Q: What does PBEsol+D3(BJ) give for ordered SiSbTe0.5S2.5 (#1) (remark: doubtful: it includes the strain energy of another functional's geometry)?
A: The E_mix (ref. SiSbTe3 and SiSbS3, both R-3) is 6.507 meV atom⁻¹.